Computed values

We ran r2SCAN on Ni at the Σ9 symmetric tilt GB in fcc Rh with boundary plane (221) and tilt axis [11̄0] (replacing Rh, 1.15 solute atoms per nm²) and found that its minimum Ni–Rh separation is 2.59 Å, its net atomic charge of the Ni solute from Bader analysis is 0.24 e and its extra boundary-normal displacement of the grains compared with the clean boundary (positive = expansion) is -0.02 Å.